Calculated properties

We ran HSE06 on r2SCAN+rVV10 geometries on Hf0.75Zr0.25O2 in the antipolar Pbca structure with a cation-site Si doping level of 3.12% (stress-free, one quasi-random Hf23Zr8SiO64 cell) (remark: not checked against measurements) and found that its highest occupied electronic level measured from that of the polar Pca2_1 structure, with energies lined up at the anions is 0.06 eV and its CBM relative to the polar Pca21 phase's CBM, anion-aligned is -0.26 eV.
We ran HSE06 on r2SCAN+rVV10 geometries on antipolar orthorhombic (Pbca) ZrO2 with N on 3.12% of the anion sites and Cl on 3.12% of the anion sites (stress-free, Zr32O60N2Cl2 cell) (remark: not checked against measurements) and found that its highest occupied electronic level measured from that of the polar Pca2_1 structure, with energies lined up at the anions is 0.02 eV and its CBM relative to the polar Pca21 phase's CBM, anion-aligned is -0.08 eV.
When gadolinium-doped Hf0.25Zr0.75O2, monoclinic P21/c polymorph, 6.25% cation-site substitution, 1.56% of O sites vacant as compensation (stress-free, one quasi-random Zr23Hf7Gd2O63 cell) is calculated with HSE06 on r2SCAN+rVV10 geometries (remark: not checked against measurements; 4f levels left out), the highest occupied electronic level measured from that of the polar Pca2_1 structure, with energies lined up at the anions is 0.04 eV and the CBM relative to the polar Pca21 phase's CBM, anion-aligned is 0.41 eV.
We ran HSE06 on r2SCAN+rVV10 geometries on (Ba, Nb) co-doped monoclinic Hf0.5Zr0.5O2 (P21/c) with 6.25% Ba and 12.5% Nb on the cation sites (stress-free, one quasi-random Hf13Zr13Nb4Ba2O64 cell) (remark: not checked against measurements; the monoclinic phase is strongly distorted) and found that its highest occupied electronic level measured from that of the polar Pca2_1 structure, with energies lined up at the anions is -0.22 eV and its CBM relative to the polar Pca21 phase's CBM, anion-aligned is 0.16 eV.
We ran HSE06 on r2SCAN+rVV10 geometries on aluminum and hydrogen co-doped monoclinic Hf0.5Zr0.5O2 (P21/c) with cation-site and anion-site dopant fractions of 6.25% and 3.12% respectively (stress-free, one quasi-random Hf15Zr15Al2O62H2 cell) (remark: not checked against measurements) and found that its highest occupied electronic level measured from that of the polar Pca2_1 structure, with energies lined up at the anions is 0.18 eV and its CBM relative to the polar Pca21 phase's CBM, anion-aligned is -0.24 eV.
We ran HSE06 on r2SCAN+rVV10 geometries on t-phase Hf0.5Zr0.5O2 (space group P42/nmc) with 3.12 cation% Ga and 3.12 cation% P (stress-free, one quasi-random Hf15Zr15GaPO64 cell) (remark: not checked against measurements) and found that its highest occupied electronic level measured from that of the polar Pca2_1 structure, with energies lined up at the anions is -0.21 eV and its CBM relative to the polar Pca21 phase's CBM, anion-aligned is 0.17 eV.
When t-phase ZrO2 (space group P42/nmc) with 6.25 cation% Sc and 3.12 cation% Mo (stress-free, one quasi-random Zr29Sc2MoO64 cell) is calculated with HSE06 on r2SCAN+rVV10 geometries (remark: not checked against measurements), the highest occupied electronic level measured from that of the polar Pca2_1 structure, with energies lined up at the anions is -0.18 eV and the CBM relative to the polar Pca21 phase's CBM, anion-aligned is 0.29 eV.
We ran HSE06 on r2SCAN+rVV10 geometries on europium-doped o-HfO2 (Pbcn), dopant content 6.25% of cation sites, compensating oxygen-vacancy content 1.56% of oxygen sites (stress-free, one quasi-random Hf30Eu2O63 cell) (remark: not checked against measurements; 4f levels left out) and found that its highest occupied electronic level measured from that of the polar Pca2_1 structure, with energies lined up at the anions is -0.27 eV and its CBM relative to the polar Pca21 phase's CBM, anion-aligned is -0.21 eV.
When monoclinic (P21/c) Hf0.5Zr0.5O2 with C on 3.12% of the anion sites and compensating vacancies on 3.12% of the O sites (stress-free, one quasi-random Hf16Zr16C2O60 cell) is calculated with HSE06 on r2SCAN+rVV10 geometries (remark: not checked against measurements), the highest occupied electronic level measured from that of the polar Pca2_1 structure, with energies lined up at the anions is -0.36 eV and the CBM relative to the polar Pca21 phase's CBM, anion-aligned is -0.03 eV.
When nonpolar orthorhombic Pbcn HfO2 co-doped with 3.12% La on the cation sublattice and 1.56% H on the anion sublattice (stress-free, one quasi-random Hf31LaO63H cell) is calculated with HSE06 on r2SCAN+rVV10 geometries (remark: not checked against measurements), the highest occupied electronic level measured from that of the polar Pca2_1 structure, with energies lined up at the anions is -0.29 eV and the CBM relative to the polar Pca21 phase's CBM, anion-aligned is 0.17 eV.
When tetragonal (P42/nmc) ZrO2 with Al on 12.5% of the cation sites and compensating vacancies on 3.12% of the O sites, with the dopants filling adjacent cation planes in turn, normal to the polar phase's c axis (stress-free, Zr28Al4O62 cell) is calculated with HSE06 on r2SCAN+rVV10 geometries (remark: not checked against measurements; the polar phase is strongly distorted), the highest occupied electronic level measured from that of the polar Pca2_1 structure, with energies lined up at the anions is -0.10 eV and the CBM relative to the polar Pca21 phase's CBM, anion-aligned is 0.20 eV.
When monoclinic (P21/c) ZrO2 with Y on 3.12% of the cation sites, Gd on 3.12% of the cation sites and compensating vacancies on 1.56% of the O sites (stress-free, one quasi-random Zr30YGdO63 cell) is calculated with HSE06 on r2SCAN+rVV10 geometries (remark: not checked against measurements; 4f levels left out), the highest occupied electronic level measured from that of the polar Pca2_1 structure, with energies lined up at the anions is 0.01 eV and the CBM relative to the polar Pca21 phase's CBM, anion-aligned is 0.36 eV.